DFT results

- rutile TiO2 with 2 Al for Ti and 1 O vacancy in 8 formula units, lowest arrangement found, (110) film strained 50% of the way to the lattice of IrO2, space group Cm, the ideal rutile cell's axes a ≤ b, single domain at 0 K and fixed strain: r²SCAN+rVV10 with PBEsol's Born charges and ε∞ (remark: this method missed its lab check; undoped rutile TiO2 comes out much too soft) average static dielectric constant 50.7, total (electronic + ionic) out-of-plane dielectric constant 32.7, static κ along the a axis 32.6, b-axis static dielectric constant 32.6, static εr along c 87.0
- silicon (amorphous, hydrogenated, 10 at.% H, cell formula H12Si108), reaction Si-H + HF → Si-F + H2 of one molecule with one Si-H bond, at one 1.5 Å bond picked for a low product, with the attacked Si bonded to 1 H and 3 Si, and the leaving H to 1 Si, before the molecule comes: r²SCAN+rVV10 (remark: a learned potential made the glass) Bader effective charge of the Si being attacked 0.93 e, leaving H Bader charge -0.64 e
- t-ZrO2:Dy (P42/nmc) with 6.25% Dy on the cation sublattice and 1.56% charge-compensating V_O on the O sublattice, fully relaxed Zr30Dy2O63 supercell, one special quasi-random structure: HSE06 (remark: the same calculation in r2SCAN+rVV10 missed its lab check) εr^S (static, mean) 44.0, ε_min^S (static, smallest principal value) 21.0, intermediate principal static dielectric constant (strain-clamped) 54.4, highest principal static relative permittivity at constant strain 56.5
- isolated slab with 6 metal-atom layers built from bulk P21/c Hf0.5Zr0.5O2 in the (001) orientation, Hf and Zr ordered in alternating planes, 2 × (O → 2 F) per face per 27 Å² surface cell: r²SCAN+rVV10 (remark: the same calculation in HSE06 missed its lab check; the k-mesh can miss a band edge) IE from the bulk valence band edge (two-face mean) 9.42 eV
- non-crystalline InGaZnO4 carrying 6.9 OH per nm² of surface, In atom (in C2H7InNO; bonded to O and N, and to 2 O of the surface) of the adsorbed product of the step O-In(NMe2)2* + H2O → O-In(NMe2)(OH)* + HNMe2 (earlier: In(NMe2)3 monomer binds at O-H and loses NMe2 as HNMe2), adsorbate coverage of 0.86 per nm²: r²SCAN+rVV10 (remark: one small patch, and a learned potential made the glass; the surface is metastable, as it has a lower form; the product may have lower forms) interatomic distance between bonded In and O atoms 2.04 Å, interatomic distance between bonded In and N atoms 2.23 Å, smallest r(In–O) to a substrate atom 2.02 Å, max. In-O bond length (adsorbate-substrate) 2.09 Å, vertical offset Δz from the highest non-H atom of the pre-adsorption surface -0.3 Å
- gas-phase reaction Ta(iBu)Cl4 → TaCl4 + iBu: a collision-limit estimate on CCSD(T)//PBE0-D3(BJ) (remark: not checked against measurements) log10 of an upper bound on the high-pressure rate constant in s⁻¹ at 200 °C -4.3, log10 of an upper bound on the high-pressure rate constant in s⁻¹ at 300 °C 0.0, log10 of an upper bound on the high-pressure rate constant in s⁻¹ at 400 °C 2.9
- the second intermediate in the aqueous cleavage of the Si-N bond of Si(OSiH3)(NH2)2-NHSiH3 (a cluster model of silicon oxynitride) by F⁻, 3 further explicit waters, etchant at 1 mol/L, associative path; at this point: adduct: ωB97M-V/SMD//B3LYP-D4 Wiberg bond index of the Si–N bond to the leaving group 0.41, partial charge on the central Si from IAO population analysis 1.79 e, q_IAO(leaving N) -0.96 e, Wiberg bond order of the new Si–F bond 0.48
- InF3(01-12), ligand transfer F* + Hhfac → hfac* + HF, which hands hfac to a top In atom (originally bonded to 6 F), 1.17 nm² cell: RPBE//r²SCAN+rVV10 (remark: r2SCAN+rVV10 missed its lab check on barriers) activation energy from the adsorbed state 0.81 eV, transition state energy with respect to the separated reactants 0.94 eV, ETS − E_products(ads) 0.26 eV
- the reaction AlHF* → AlF* + H* on Al-terminated Al3Ta(110): harmonic transition-state theory on r²SCAN+rVV10//rev-vdW-DF2 (remark: the same calculation in rev-vdW-DF2 missed its lab check on barriers; the saddle has no imaginary mode on a rigid slab) log10(kf/s⁻¹) at 200 °C 5.1, log10(kf/s⁻¹) at 300 °C 6.7, log10(kf/s⁻¹) at 400 °C 7.9, log10(k_rev/s⁻¹) at 300 °C, per site at unit coverages 13.1
- loss of Br⁻ from gaseous RhBr(CO)⁻ to give Rh(CO): ωB97M-V//ωB97X-D3(BJ) (remark: not checked against measurements) D(0 K) 2.25 eV
- the gas-phase dissociative ionization e⁻ + InHCl → InH⁺ + Cl + 2 e⁻: B2GP-PLYP-D3(BJ)//ωB97X-D3(BJ) (remark: not checked against measurements) thermochemical threshold Eth(0 K) 10.60 eV
- H3PO4-mediated hydrolytic scission of the Si–O bond in aqueous Si(OH)3-OAl(OH)2(H2O) (a molecular model of aluminum silicate), plus 3 explicit H2O, etchant conc. 1 M, proceeding associatively: r²SCAN-D4/SMD//B3LYP-D4 (remark: this method missed its lab check; the change with temperature is unreliable; the metal has fewer neighbors than in many solids, so may react far more easily than its film; the metal may hold too few waters; forms with a further bridge, which can be much lower, were left out) log10 of the per-bond transition state theory rate in s⁻¹ at 80 °C in 1 M etchant 1.4, log10 of the per-bond transition state theory rate in s⁻¹ at 160 °C in 1 M etchant 3.5